Q: What does HSE06 give for the Ca–O complex (Ca(Al)–O(N)) in AlN (aluminum nitride) (charge +1, spin 1/2, about C1 symmetry, nucleus: Ca with 4 N at 2.16 to 2.86 Å and 1 O at 2.20 Å, part of the defect, 2.22 Å from the atom with the most spin)?
A: The quadrupole coupling eQVzz/h of ⁴³Ca is -3.43 MHz, the field-gradient asymmetry η is 0.52, the net spin on the atom (in its Voronoi cell) is 0.049 electrons, the net s spin on the atom (in its PAW sphere) is 0.009 electrons, the net p spin on the atom (in its PAW sphere) is 0.012 electrons and the net d spin on the atom (in its PAW sphere) is 0.033 electrons.

Task: estimate the DD-PBE0 on HSE06 geometries result for C on O's site next to Ca on Ga's site in β-Ga2O3 [C2/m] (charge 0, spin 1/2, on the O site with 3 Ga at a mean 1.91 Å and the Ga site with 6 O at a mean 2.00 Å, about C1 symmetry, nucleus: Ca with 5 O at 2.16 to 2.34 Å and 1 C at 2.58 Å, part of the defect, 2.58 Å from the atom with the most spin).
Answer: quadrupole coupling eQVzz/h of ⁴³Ca -5.42 MHz and net spin on the atom (in its Voronoi cell) 0.039 electrons